{"formula": "(010)-oriented NbMoAs₂ surface", "sg": "P2₁/m", "case": "6.9-Å-thick slab", "xc": "PW91", "remark": "doubtful: it includes the strain energy of another functional's geometry", "specific surface energy [J m-2]": 1.56}
{"formula": "epsilon-Ti2N", "sg": "P42/mnm", "case": "(001) surface, 7.5 Å film", "xc": "DFT-LDA", "specific surface energy [J m-2]": 3.26}
{"formula": "RuTiO4", "sg": "Cmmm", "case": "(010) surface, 13.3 Å film", "xc": "r²SCAN", "remark": "doubtful: it includes the strain energy of another functional's geometry", "specific surface energy [J m-2]": 0.68}
{"formula": "Al2PAs", "sg": "R3m", "case": "(11-20) surface, 3.9 Å film", "xc": "GGA-PBE", "remark": "doubtful: it includes the strain energy of another functional's geometry", "specific surface energy [J m-2]": 0.63}
{"formula": "TiNbO4", "sg": "Cmmm", "case": "(100) surface, 13.4 Å film", "xc": "GGA-PBE", "specific surface energy [J m-2]": 0.54}
{"formula": "TaNbAsP", "sg": "Imm2", "case": "(010) surface, 5.1 Å film", "xc": "SevenNet-l3i5 (machine-learned potential)", "specific surface energy [J m-2]": 2.15}
{"formula": "(11-20)-oriented AlGaN₂ surface", "sg": "P3m1", "case": "7.9-Å-thick slab", "xc": "GGA-PBE", "specific surface energy [J m-2]": 1.91}
{"formula": "(110)-oriented zinc-blende CdSe surface", "sg": "F-43m", "case": "12.9-Å-thick slab", "xc": "GGA-PBE", "specific surface energy [J m-2]": 0.27}
{"formula": "(11-20)-oriented trigonal BaSi₂ surface", "sg": "P-3m1", "case": "10.2-Å-thick slab", "xc": "GGA-PBE", "specific surface energy [J m-2]": 0.43}
{"formula": "(001)-oriented rutile SnO₂ surface", "case": "8.1-Å-thick slab", "xc": "PET-OMAD-S (machine-learned potential)", "specific surface energy [J m-2]": 2.05}
{"formula": "(100)-oriented Hf₂TaC₃ surface", "sg": "C2/m", "case": "6.8-Å-thick slab", "xc": "GGA-PBEsol", "specific surface energy [J m-2]": 1.90}
{"formula": "(110)-oriented rock-salt HfN surface", "case": "9.5-Å-thick slab", "xc": "DFT-LDA", "specific surface energy [J m-2]": 3.20}
{"formula": "(11-20)-oriented CaCuAlSb₂ surface", "sg": "P3m1", "case": "8.8-Å-thick slab", "xc": "MACE-MPA-0 (machine-learned potential)", "specific surface energy [J m-2]": 0.46}
{"formula": "Hf3Sb2S3", "sg": "P-62m", "case": "(10-11) surface, 10.0 Å film", "xc": "GGA-PBEsol", "specific surface energy [J m-2]": 0.62}
{"formula": "(010)-oriented SiCO₄ surface", "sg": "Cc", "case": "3.9-Å-thick slab", "xc": "MACE-MPA-0 (machine-learned potential)", "specific surface energy [J m-2]": 0.54}
{"formula": "(010)-oriented Ta₂O₅ surface", "sg": "Pmmn", "case": "13.1-Å-thick slab", "xc": "PET-OMat-S (machine-learned potential)", "specific surface energy [J m-2]": 0.63}